Simulation summary

InS (#12) (biaxial ε_∥ = +0.5%, (001) plane) was studied in r2SCAN+rVV10, where its effective mass of electrons equals 0.30 m₀. In experiments on unstrained InS (orthorhombic, Pnnm), the electron mass is 0.4 m_e. Within PBE, ScGa3O6 (#8) ((001)-plane biaxial strain: -3.6%, cell clamped out of plane) is found to have an effective mass of electrons of 0.32 m₀. Ge3Si3N8 (#146) (strained +4.5% in shear between [0001] and [11-20]) was studied in AM05, where its effective mass of electrons equals 0.40 m₀. Within LDA, PbFCl-type SrFCl (+3% [100] uniaxial strain) is found to have an effective mass of electrons of 0.55 m₀. Sb4S3Se3 (#6) (+1% strain along [010], no Poisson relaxation) was studied in LDA, where its effective mass of electrons equals 0.39 m₀. Within PBEsol, thortveitite (Sc2Si2O7) (C2/m) (+3% biaxial strain in the (001) plane, other dimensions held) (remark: doubtful: the differences between the cells may be largely numerical noise or rounding) is found to have an effective mass of electrons of 2.12 m₀. GaInSe2 (#156) (+1.5% [11-20] uniaxial strain) was studied in r2SCAN+rVV10, where its effective mass of electrons equals 0.10 m₀. Within PBE, Mg5S4Te (#119) is found to have an effective mass of electrons of 0.26 m₀.